Task: estimate the r2SCAN meta-GGA result for La12Fe6Ge (Im-3).
Answer: formation energy per atom 0.07 eV atom⁻¹

Task: estimate the r²SCAN+rVV10 result for Ba7I2Br12 (P-6).
Answer: formation energy per atom -2.48 eV atom⁻¹

Task: estimate the r2SCAN meta-GGA result for Mn3Ga4 (C2/m).
Answer: formation energy per atom -0.15 eV atom⁻¹

Q: What does r²SCAN+rVV10 give for Rb3MnSc2Se6 (C2/m)?
A: The formation energy per atom is -1.56 eV atom⁻¹.

Q: What does r2SCAN meta-GGA give for Sc3IrO (R-3c)?
A: The formation energy per atom is -1.80 eV atom⁻¹.

Q: What does r2SCAN meta-GGA give for CrNiRh (Imm2)?
A: The formation energy per atom is -0.04 eV atom⁻¹.

Q: What does r2SCAN meta-GGA give for Ti4O3N (Pm-3m)?
A: The formation energy per atom is -2.38 eV atom⁻¹.

Q: What does r²SCAN+rVV10 give for BaSb2 (Pc)?
A: The formation energy per atom is -0.85 eV atom⁻¹.

Q: What does r2SCAN meta-GGA give for LaOTeS2 (P4/nmm)?
A: The formation energy per atom is -1.72 eV atom⁻¹.

Q: What does r2SCAN meta-GGA give for filled skutterudite LaRu4Sb12?
A: The formation energy per atom is -0.41 eV atom⁻¹.

Task: estimate the r2SCAN meta-GGA result for YAu2Ga (R-3m).
Answer: formation energy per atom -0.69 eV atom⁻¹

Q: What does r2SCAN meta-GGA give for BaCu4SbP2 (P4/mmm)?
A: The formation energy per atom is -0.40 eV atom⁻¹.

Q: What does r2SCAN meta-GGA give for La2In2Ga (C2/m)?
A: The formation energy per atom is -0.66 eV atom⁻¹.

Q: What does r2SCAN meta-GGA give for RbTaB2O6 (Pmn21)?
A: The formation energy per atom is -2.78 eV atom⁻¹.

Q: What does r2SCAN meta-GGA give for Sr2In (P-62m)?
A: The formation energy per atom is -0.40 eV atom⁻¹.

Q: What does r2SCAN meta-GGA give for HfTi2Ga (Cmcm)?
A: The formation energy per atom is -0.33 eV atom⁻¹.

Q: What does r²SCAN+U give for V5Sb(PO4)6 (P1)?
A: The formation energy per atom is -2.41 eV atom⁻¹.

Q: What does r2SCAN meta-GGA give for Mg2Pd2Si3 (C2/m)?
A: The formation energy per atom is -0.38 eV atom⁻¹.

Q: What does r²SCAN+rVV10 give for KNF5 (C2/m)?
A: The formation energy per atom is -1.20 eV atom⁻¹.

Q: What does r2SCAN meta-GGA give for LiRh4In3 (I4/mmm)?
A: The formation energy per atom is -0.48 eV atom⁻¹.

Q: What does r2SCAN meta-GGA give for Y3CO2 (Immm)?
A: The formation energy per atom is -2.40 eV atom⁻¹.

Q: What does r2SCAN meta-GGA give for Ti2NiPdCu2Al2 (P-4m2)?
A: The formation energy per atom is -0.53 eV atom⁻¹.

Task: estimate the r2SCAN meta-GGA result for Mg5AgGa2 (Pbam).
Answer: formation energy per atom -0.13 eV atom⁻¹

Q: What does r²SCAN+U+rVV10 give for AgNiF2 (R-3m)?
A: The formation energy per atom is -1.43 eV atom⁻¹.